formula  symmetry  case  theory  remark  result
MoSeTe  -  2D form  revPBE  doubtful: it includes the strain energy of another functional's geometry  formation energy -0.45 eV per atom
SnMoNi$_6$  P2$_1$/m  2 + 2 superlattice  DFT-LDA  -  volume per atom 11.6 Å^3/atom
PdPtAu$_2$  P$\bar{6}$m2  2 + 2 superlattice  DFT (PBEsol)  -  electronic density of states near the Fermi level (within about 0.4 eV) 0.644 states/eV per atom
AgSn  R$\bar{3}$m  -  r2SCAN meta-GGA  -  electronic density of states near the Fermi level (within about 0.4 eV) 0.316 states/eV per atom